bond scission in CH3OH* to give CH3* and OH* on Ru(10-15) with a pre-existing C2H5 adlayer of density 5.9 nm⁻² (1.35 nm² cell) was studied in RPBE//rev-vdW-DF2 (remark: the layer has a lower arrangement that the search missed; the search may have missed a lower arrangement of the layer; the clean surface was searched harder than the layer), where its transition-state energy relative to that on the clean surface, both referenced to the gas phase equals 1.63 eV.

Within r2SCAN+rVV10//rev-vdW-DF2, chd* → cyclo[CH2CHCHCHCHCH]* + H* on the (110) facet of Mo precovered with 2.9 (CH3)3CN per square nanometre (1.75 nm² cell, chd: 1,3-cyclohexadiene) (remark: the same calculation in rev-vdW-DF2 missed its lab check on clean surfaces' barriers; the clean surface's cell may differ in width) is found to have a transition-state energy relative to that on the clean surface, both referenced to the gas phase of 1.33 eV.

the elementary step HCOOH* → CHOH* + O* on the Ir(111) surface precovered by 2.5 Me-amd nm⁻² (1.61 nm² cell, Me-amd: N,N'-dimethylacetamidinate) was studied in rev-vdW-DF2 (remark: this method missed its lab check on clean surfaces' barriers; it binds differently on the clean surface; the clean surface's cell may differ in width), where its transition-state energy relative to that on the clean surface, both referenced to the gas phase equals -0.04 eV.

the reaction Rh(C2H4)2(acac)* → Rh(C2H4)(acac)* + C2H4* on Rh(211) precovered with 4.5 Si per nm² (1.78 nm² cell, acac: acetylacetonate) was studied in rev-vdW-DF2 (remark: this method missed its lab check on clean surfaces' barriers; it binds differently on the clean surface), where its transition-state energy relative to that on the clean surface, both referenced to the gas phase equals 0.27 eV.